| Compound | Symmetry | Case | Method | Remark | net spin moment [μB per atom] |
|---|---|---|---|---|---|
| intermetallic CoAl$_5$(11$\bar{2}$0) surface | P$\bar{3}$m1, trigonal | film 8.4 angstroms in thickness | PBEsol | - | 0.10 |
| intermetallic Fe$_2$PdNi(100) surface | I4/mmm, tetragonal | film 5.4 angstroms in thickness | HSE06 | doubtful: the cells may be in different spin or electronic states, so their differences needn't come from the stated change | 1.93 |
| CoPt2 | Cmcm | - | optPBE-vdW | - | 0.81 |
| Sr2Cu2CoO2S2 | I4/mmm | - | LDA | - | 0.20 |
| VFePtPd | I-4m2 | (100) surface, 7.5 Å film | r2SCAN | doubtful | 0.90 |
| intermetallic Ti$_2$Co | - | (001)-oriented film, slab thickness ca. 10 Å, Miller indices {100} in the underlying cubic lattice, Nb substitution at the outermost Ti positions | MS-PBEl | - | 0.63 |
| intermetallic W$_2$Co$_3$Pt$_4$ | C2/m, monoclinic | - | LDA | - | 0.26 |
| NiCo3 | Pm-3m | - | SCAN | - | 1.57 |